Computed values

formula, space group, system, theory, remark, result
isolated neutral N–Na diatomic system, -, "lowest electronic state found, positive if the Na end is positive", scalar-relativistic r²SCAN, -, dipole moment (1.3 Å apart) 5.85 D; dipole moment (1.4 Å apart) 5.75 D; dipole moment (1.5 Å apart) 6.06 D; dipole moment (1.6 Å apart) 6.32 D; dipole moment (1.8 Å apart) 6.91 D; dipole moment (2 Å apart) 5.73 D
interstitial hydrogen in amorphous indium zinc oxide (In:Zn = 5:1), -, "charge -1, as a hydroxyl whose O is bonded to In at 2.11 Å, In at 2.25 Å, In at 2.26 Å, with the next O 1.69 Å from H", r²SCAN, a learned potential made the glass; this method's wavenumbers just missed their lab check, harmonic O-H stretch wavenumber 3345 cm-1; O-H bond length 0.982 Å; Bader charge of H 0.60 e
Rh deposition on the Rh(211) surface by thermal ALD with CpRh(ethylene)2/O3/H2 cycles, -, "doses: 10 Pa for 2 s then 100 Pa for 10 s then 100 Pa for 10 s, with 5 s purges", a mean-field microkinetic model on r²SCAN+rVV10//rev-vdW-DF2 (worse than guessing on published processes), "this model missed its lab check; every site acts as a step edge in the model; the precursor already loosens a ligand as it lands; the model has no sink for the precursor's carbon, so any that stays limits growth; saturation is unsure, as dense layers rebuild the surface; the slab's lower magnetic state isn't used; self-limited growth", net Rh growth per cycle (200 °C) 2.6 atoms/nm²; net Rh growth per cycle (300 °C) 2.3 atoms/nm²; net Rh growth per cycle (400 °C) 2.3 atoms/nm²
"Cl⁻ formation from gaseous ZnCl(OCH2CF3) by electron-induced ion-pair dissociation, leaving a rearranged Zn(OCH2CF3)⁺ fragment", -, -, r²SCAN-D4//ωB97X-D3(BJ), not checked against measurements, thermochemical threshold energy at 0 K 9.25 eV
(001)Si/SiO2 structure (model no. 2), -, O atom (bonded to 2 Si at 1.59 to 1.60 Å with an angle of 168°; 1.5 Å from the defect's centre; 0.3 Å into the amorphous SiO2 from the interface) at a regular Si-Si bond with added H and Cl (charge 0; 1.0 Å into the Si from the interface) in a stack, HSE06 ΔSCF, atoms' shifts narrowly missed their lab check; one small model of the interface, core-level O 1s binding-energy shift (relative to the same atom without the defect) 0.43 eV
alpha-quartz SiO2, P3221, "nitrogen atom occupying an oxygen lattice site paired with a fluorine interstitial, charge -1, spin 1/2, about C1 symmetry, nucleus: O with 2 Si at 1.61 Å, 3.35 Å from the atom with the most spin", DD-PBE0 on HSE06 geometries, -, isotropic ¹⁷O hyperfine coupling a -2.26 MHz; axial ¹⁷O hyperfine coupling b (A∥ = a + 2b) -0.71 MHz; quadrupole coupling eQVzz/h of ¹⁷O -5.67 MHz; net spin on the atom (in its Voronoi cell) 0.005 electrons
perovskite SrTiO3 with 3 Ba for Sr in 4 formula units, -, "lowest arrangement found, (110) film at 0% biaxial strain, space group Pm, pseudocubic axes a ≤ b, single domain at 0 K and fixed strain", DFT-LDA, "the same calculation in r2SCAN+rVV10 missed its lab check; for one orientation of the dopants; seems to include a switch that may be irreversible; the cell is polar, so this may be a frozen ferroelectric's response; r2SCAN+rVV10 missed a lab check of how strain shifts anatase's soft mode; omits the quantum motion that keeps real SrTiO3 non-polar", "polarization induced by 1 MV/cm (normal to the film, in the softer sense) 48.80 μC/cm²; energy density stored at 1 MV/cm (normal to the film, in the softer sense) 4.31 J/cm³"
c-C5(ads) → CCCCC(ads) on Ru(10-15), -, ring-C5: a ring of bare carbon atoms, rev-vdW-DF2, not checked against measurements, reaction energy (each species adsorbed separately) -1.91 eV
the reaction NH2N* → NHN* + H* on Ni(111), -, -, r²SCAN+rVV10//rev-vdW-DF2, the same calculation in rev-vdW-DF2 missed its lab check, activation barrier from the adsorbed reactant 1.11 eV
a 2-atom Ti cluster on Ti(0001), -, "lowest form found, unreacted with the surface", RPBE, the same calculation in r2SCAN+rVV10 missed its lab check; the slab's magnetism may be an artefact, binding energy per atom against isolated adatoms (positive if bound) 0.13 eV; energy to detach one atom as an isolated adatom 0.26 eV; energy per atom relative to the bulk metal 0.58 eV; binding energy per atom against free atoms (positive if bound) 4.24 eV
clean Si(111)-2×2 with adatoms, -, "band of the Si-Si stretch of SiH3 bonded to Si (mixed with the motion of the slab's own bonds; one mode per cell) at the reacting site after the step SiH4(g) → SiH3* + H* (at an adatom and the nearest rest atom (bare Si and bare Si)), 1.5 nm² cell", GGA-PBEsol, not checked against measurements; the product may have lower forms, "infrared intensity (per cell, field normal to the surface) 0.1 km/mol"
FSG dielectric (SiOF) with [F] = 7 at.% (Si36F8O68), -, "reaction Si-F + HCl → Si-Cl + HF of one molecule with one Si-F bond, at one 1.58 Å bond picked for a low transition state, with the attacked Si bonded to F at 1.58, O at 1.61, O at 1.61 and O at 1.61 Å, and the leaving F to 1 Si", r²SCAN+rVV10, not checked against measurements; the glass is a bond-switching model, energy of the molecule beside the bond before it reacts (relative to the free gas and the empty glass) -0.41 eV
gas-phase dissociative ionization e⁻ + SiMe2(NHMe) → SiMe(NHMe) + CH3⁺ + 2 e⁻, -, -, ωB97M-V//ωB97X-D3(BJ), not checked against measurements, thermochemical threshold energy at 0 K 11.64 eV
monoclinic HfO2, -, "tellurium atom occupying an oxygen lattice site, on the O site with 3 Hf neighbours at a mean 2.08 Å, net spin 0 μB at charge +2 and 1 μB at charge +1", r²SCAN, it has rearranged away from the named sites; one charge is never the lowest (negative U); the host also self-traps holes; such values missed their lab check, emission width at 0 K (hole capture at charge +1) 0.45 eV
"1,2,4-triazole adsorbed on β-Si3N4(0001) with 6.0 NH2 and 6.0 NH per nm²", -, "coverage 0.67 per nm², intact", r²SCAN+rVV10, not checked against measurements, adsorption energy (negative if bound) -0.70 eV
V_O in amorphous In-Zn-O (In:Zn = 1:1 at. ratio), -, 162-atom sample no. 5, DD-PBE0, a learned potential made the glass; not checked against measurements; corrected for the glass's own relaxation, long-range migration barrier from the deepest site (charge +2) 1.18 eV